Computed values

the reaction AlH(CH3)2* → AlH(CH3)* + CH3* on Al-terminated Al3Ta(110) precovered with 3.6 N(CH3)2 per nm², 1.4 nm² cell by rev-vdW-DF2 (remark: this method missed its lab check on clean surfaces' barriers; the layer rearranges into a higher form than its reference, and a lower one may exist; only an estimate, as no saddle converged) → Ea from the adsorbed reactant 0.20 eV, change in transition-state energy from the clean surface, with both energies relative to the gas 0.37 eV
AlH2* → AlH* + H*, Al/Cu-terminated θ-CuAl2(101) by RPBE//rev-vdW-DF2 → Ea from the adsorbed reactant 0.25 eV
reaction Ru(CH3)Cp(CO)2* → RuCp(CO)2* + CH3* on Ru(0001) precovered with 7.5 NH per nm², 1.59 nm² cell by r2SCAN+rVV10//rev-vdW-DF2 (remark: the same calculation in rev-vdW-DF2 missed its lab check on clean surfaces' barriers; the layer has a lower arrangement that the search missed) → Ea from the adsorbed reactant 1.07 eV, TS energy vs. gas-phase reactant -1.71 eV, change in transition-state energy from the clean surface, with both energies relative to the gas 1.20 eV
Al(CH3)3_ads → Al(CH3)2_ads + CH3_ads on the Al/Rh-terminated (110) face of RhAl (areal density of preadsorbed Rh = 15.8 nm⁻²), 1.01 nm² cell by rev-vdW-DF2 (remark: this method missed its lab check on clean surfaces' barriers; a bond is so stretched that an adsorbate may be little more than its pieces; an adsorbed state may be short-lived; it may split as it lands; only an estimate, as no saddle converged; further bonds break past the saddle) → Ea from the adsorbed reactant 0.10 eV
reaction Co(tmeda)* → Co(CH3N(CH2)CH2CH2N(CH3)CH3)* + H* on Al/Co-terminated CoAl(110) precovered with 5.5 AlCl per nm², 0.91 nm² cell, tmeda: tetramethylethylenediamine by r2SCAN+rVV10//rev-vdW-DF2 (remark: the same calculation in rev-vdW-DF2 missed its lab check on clean surfaces' barriers; the energy of spin polarization is rev-vdW-DF2's; an adsorbed state may be short-lived; the slab's lower magnetic state isn't used) → Ea from the adsorbed reactant 0.82 eV, reverse reaction barrier with respect to separately adsorbed products 1.45 eV
Cl loss from SiBrCl2* to give SiBrCl* and Cl* on the Si-terminated (210) facet of HfSi (axis convention b < c < a) by RPBE//rev-vdW-DF2 → Ea from the adsorbed reactant 0.09 eV
reaction Si2H6* → 2 SiH3* on Si-terminated PtSi(011) (axes b < a < c) precovered with 15.8 Si per nm², 1.58 nm² cell by rev-vdW-DF2 (remark: this method missed its lab check on clean surfaces' barriers; the search may have missed a lower arrangement of the layer) → Ea from the adsorbed reactant 1.03 eV, TS energy vs. gas-phase reactant 0.61 eV, change in transition-state energy from the clean surface, with both energies relative to the gas 0.41 eV
reaction Sc(CH3NCH2)(N(CH3)2)* → Sc(N(CH3)2)* + CH3NCH2* on Sc/Si-terminated ScSi(010) (axes c < a < b) by r2SCAN+rVV10//rev-vdW-DF2 (remark: the same calculation in rev-vdW-DF2 missed its lab check) → Ea from the adsorbed reactant 2.24 eV
decomposition of Ru(CO)4* to Ru(CO)3* + CO* on Si-covered Ru/Si-terminated RuSi(110) (CsCl structure type) at 14.4 Si/nm², 0.97 nm² cell by RPBE//rev-vdW-DF2 (remark: an adsorbed state may be short-lived) → Ea from the adsorbed reactant 0.61 eV
elementary step SiH2Cl2* → SiHCl2* + H* on CoSi(100) (Co/Si termination, CH2CHCH2 precoverage 3.4 nm⁻²), 1.17 nm² cell by RPBE//rev-vdW-DF2 (remark: the layer rearranges into a higher form than its reference, and a lower one may exist; an adsorbed state may be short-lived; it may split as it lands; the reactant is unbound in this method, so this means little) → Ea from the adsorbed reactant 0.20 eV
the reaction PH2* → PH* + H* on Al/Cu-terminated η2-CuAl(001) (axes b < c < a) by optB88-vdW//rev-vdW-DF2 (remark: the same calculation in rev-vdW-DF2 missed its lab check) → Ea from the adsorbed reactant 0.93 eV
conversion of Rh(acac)(CO)2* to co-adsorbed Rh(acac)(CO)* and CO* on Rh(111) covered beforehand with 5.1 C2H5 per nm², 1.57 nm² cell, acac: acetylacetonate by rev-vdW-DF2 (remark: this method missed its lab check on clean surfaces' barriers) → Ea from the adsorbed reactant 0.28 eV, TS energy vs. gas-phase reactant -1.37 eV, change in transition-state energy from the clean surface, with both energies relative to the gas 1.66 eV
dissociation step *CH3OH → *CH3 + *OH on O/Mo(110) with 10.7 O atoms per nm² already on the surface, 1.12 nm² cell by RPBE//rev-vdW-DF2 (remark: the layer has a lower arrangement that the search missed) → Ea from the adsorbed reactant 1.39 eV, reverse reaction barrier with respect to separately adsorbed products 2.39 eV, TS energy vs. gas-phase reactant 1.15 eV, change in transition-state energy from the clean surface, with both energies relative to the gas 0.17 eV
the reaction N(CH3)2* → CH3NCH2* + H* on Si-terminated NbSi2(10-12) precovered with 5.9 N per nm², 1.53 nm² cell by RPBE//rev-vdW-DF2 (remark: the surface itself rearranges; the layer has a lower arrangement that the search missed; the barrier may be too low, as DFT didn't follow the whole path) → Ea from the adsorbed reactant 1.11 eV
SiBrI2* → SiI2* + Br* on the Mo/Si-terminated (110) surface of tetragonal MoSi2 by rev-vdW-DF2 (remark: this method missed its lab check) → Ea from the adsorbed reactant 0.31 eV
reaction Zr(MeCp)2(CH3)* → Zr(MeCp)(CH3)* + (MeCp)* on Al-terminated D023-ZrAl3(110) by RPBE//rev-vdW-DF2 (remark: the barrier may be far too high, as the path may not begin at the reactant's lowest pose; an earlier saddle may be higher) → Ea from the adsorbed reactant 1.06 eV
the reaction HfH(NH2)CpCl2* → HfH(NH2)CpCl* + Cl* on Hf/N-terminated HfN(100) by rev-vdW-DF2 (remark: this method missed its lab check) → Ea from the adsorbed reactant 0.28 eV
reaction Ru(acac)(CO)* → Ru(acac)* + CO* on Al/Ru-terminated RuAl(110), acac: acetylacetonate by r2SCAN+rVV10//rev-vdW-DF2 (remark: the same calculation in rev-vdW-DF2 missed its lab check; the slab's lower magnetic state isn't used) → Ea from the adsorbed reactant 0.59 eV
H loss from cyclic C(CH2CH3)CH2CH2CH2CH2* to cyclic C(CH2CH3)CH2CH2CH2CH* and adsorbed H on Al-terminated NiAl(100) by rev-vdW-DF2 (remark: this method missed its lab check) → Ea from the adsorbed reactant 0.99 eV
reaction IrCp(CO)2* → Ir(cyclo[CCHCHCHCH])(CO)2* + H* on Ir(100) by rev-vdW-DF2 (remark: this method missed its lab check; an adsorbate's ring lies on the surface, and has nearly left its metal; it probably has a faster way to split) → Ea from the adsorbed reactant 0.69 eV
the reaction CH2C(C)CH2* → CH2CC* + CH2* on Al-terminated Ni2Al3(10-11) by rev-vdW-DF2 (remark: this method missed its lab check) → Ea from the adsorbed reactant 1.56 eV
reaction cyclo[C(CCH2)CCHCHCH]* → cyclo[CCCHCHCH]* + CH2C* on Co/Si-terminated CoSi2(110) by optB88-vdW//rev-vdW-DF2 (remark: the same calculation in rev-vdW-DF2 missed its lab check; the barrier may be too low, as DFT didn't follow the whole path) → Ea from the adsorbed reactant 1.80 eV
acac elimination, SiH3OC(CH3)(CHC(CH3)(O))* → acac* + SiH3*, on Ni/Si-terminated NiSi(010) (b < a < c axis convention), acac: acetylacetonate by rev-vdW-DF2 (remark: this method missed its lab check; a lower, chelated state may have been missed) → Ea from the adsorbed reactant 0.70 eV
Pt(CH2)(CH3)(CO)2* → Pt(CH3)(CO)2* + CH2* on Pt(111) by rev-vdW-DF2 (remark: this method missed its lab check; a bond is so stretched that an adsorbate may be little more than its pieces; a ligand is bound by another atom than usual; the barrier may be far too high, as the path may not begin at the reactant's lowest pose) → Ea from the adsorbed reactant 0.68 eV
Si2Cl6* dissociation into SiCl2SiCl3* and Cl* on Si-terminated C54 TiSi2(111) with 8.8 Si adatoms per nm², 1.36 nm² cell by RPBE//rev-vdW-DF2 (remark: DFT didn't follow the whole path; the reactant is unbound in this method, so this means little) → Ea from the adsorbed reactant 0.86 eV
the reaction SiCl4* → SiCl3* + Cl* on Si-terminated NiSi2(111) precovered with 8.7 Cl per nm², 1.15 nm² cell by RPBE//rev-vdW-DF2 (remark: the surface itself rearranges; the barrier may be too high, as the path starts above the reactants' lowest state; the layer rearranges into a higher form than its reference, and a lower one may exist; the barrier may be too low, as DFT didn't follow the whole path; the reactant is unbound in this method, so this means little) → Ea from the adsorbed reactant 3.87 eV
reaction Si3H8* → SiH3SiH2SiH2* + H* on Si-terminated IrSi(011) (axes b < a < c) precovered with 8.9 Cl per nm², 1.57 nm² cell by optB88-vdW//rev-vdW-DF2 (remark: the same calculation in rev-vdW-DF2 missed its lab check on clean surfaces' barriers; the saddle has no imaginary mode on a rigid slab; DFT didn't follow the whole path) → Ea from the adsorbed reactant 0.39 eV, reverse reaction barrier with respect to separately adsorbed products 1.30 eV
reaction NiCp(NO)* → Ni(NO)* + (Cp)* on Ni-terminated δ-Ni2Si(100) (axes b < a < c) precovered with 22.9 Ni per nm², 1.05 nm² cell by r2SCAN+rVV10//rev-vdW-DF2 (remark: the same calculation in rev-vdW-DF2 missed its lab check on clean surfaces' barriers; may include the slab's own magnetism; the saddle has no imaginary mode on a rigid slab) → Ea from the adsorbed reactant 0.27 eV
bond scission in WOCl4* giving WOCl3* + Cl* on Si-terminated tetragonal WSi2(112) after adsorption of an additional 14.5 Si atoms nm⁻², 1.24 nm² cell by optB88-vdW//rev-vdW-DF2 (remark: the same calculation in rev-vdW-DF2 missed its lab check on clean surfaces' barriers; the surface itself rearranges; the layer rearranges into a lower form than its reference; the search may have missed a lower arrangement of the layer; the barrier may be too low, as DFT didn't follow the whole path) → Ea from the adsorbed reactant 0.04 eV, reverse reaction barrier with respect to separately adsorbed products 1.39 eV